Calculated properties

cubic Y2O3 (Ia-3), Ge on Y's site next to Hf on Y's site, charge -1, spin 1/2, on the Y site with 6 O at a mean 2.28 Å and the Y site with 6 O at a mean 2.28 Å, about C1 symmetry, nucleus: Y with 6 O at 2.27 to 2.33 Å, 3.3 Å from the atom with the most spin | PBEsol on HSE06 geometries | Voronoi spin population of the atom 0.065 electrons
zircon-type ZrSiO4, substitutional Rh impurity at the Zr site | DD-RSH-CAM (remark: less sure for a partly filled d or f shell) | transition level (0/3+) above E_v 1.42 eV | transition level (0/3+) below E_c 6.57 eV | acceptor ionization energy (1-/0) 2.27 eV | acceptor level (1-/0) below E_c 5.72 eV | double acceptor level (2-/1-) above E_v 4.31 eV | double acceptor level (2-/1-) below E_c 3.69 eV
ruthenium metal (Ru) (P6_3/mmc, no. 194), interstitial-interstitial C–O complex, 96-site supercell, C–O distance 2.46 Å, 2 shared host neighbors, C coordinated by 6 Ru and O by 4 Ru | DFT-r2SCAN | relaxation volume difference ΔΩ_rel (pair minus sum of isolated defects) -0.3 Å3 | maximum displacement d_max of the host atoms 0.40 Å | q_Bader(C) -0.82 e | d_min(C-Ru) 1.98 Å | q_Bader(O) -0.95 e | d_min(O-Ru) 1.86 Å
MgAl2O4 spinel (Fd-3m), Ir on Mg's site | DD-RSH-CAM | closest iridium–oxygen distance, charge state +3 1.82 Å | Ir displacement from the ideal lattice site, charge state +3 0.04 Å | closest iridium–oxygen distance, charge state +2 1.90 Å | Ir displacement from the ideal lattice site, charge state +2 0.14 Å | closest iridium–oxygen distance, charge state +1 1.93 Å | Ir displacement from the ideal lattice site, charge state +1 0.16 Å
Ta(NtBu)(NEt2)3 adsorbed on hydroxylated bixbyite In2O3(111), with 3.4 bridging OH per nm², coverage 0.56 × 10¹⁴ cm⁻², molecular state | HSE06-D3//r2SCAN+rVV10 (remark: not checked against measurements) | E_ad (negative values indicate attraction to the surface) -1.69 eV
V_O + N near the interface of a-HfO2 on a-InGa3Zn2O8, depth in a-InGa3Zn2O8 = 1.4 Å, relative to interface 1 | TASK (remark: one site in one model; the glass itself may hold the carrier; the passivant doesn't stay bonded at the defect; the defect moves or rebonds away from this site; a nearby site is lower; a lower state of another sort isn't counted; includes a wider rearrangement of the stack; an unsure charge correction; its depth differs with its charge; the same calculation in HSE06 missed its lab check) | thermodynamic transition level ε(+4/+3) relative to the valence band maximum of amorphous InGa3Zn2O8 1.80 eV
cubic scandium(III) oxide (Ia-3, no. 206), interstitial Cu diffusion, path: the lowest for long-range travel, charge +2 | DFT-r2SCAN (remark: a rival form or path lies close; the supercell may bias an open shell's anisotropy; not checked against measurements) | migration energy E_m at ΔV/V_0 = -1.5% (hydrostatic) 0.772 eV | migration energy E_m at ΔV/V_0 = +1.5% (hydrostatic) 0.707 eV | E_m at +2% biaxial (001) in-plane strain, most favourable orientation 0.568 eV | E_m under [110] uniaxial stress at -1% strain (most favourable orientation) 0.730 eV | E_m under [110] uniaxial stress at +1% strain (most favourable orientation) 0.692 eV
ferroelectric orthorhombic hafnium dioxide, substitutional Ti impurity at the Hf site, charge +2, spin 1, about C1 symmetry, nucleus: Ti with 7 O at 1.91 to 2.25 Å, part of the defect, 2.25 Å from the atom with the most spin | r2SCAN on HSE06 geometries (remark: not checked against measurements; a lower, rearranged state exists; the electron may be partly the host's own) | ⁴⁷Ti quadrupolar coupling constant 31.9 MHz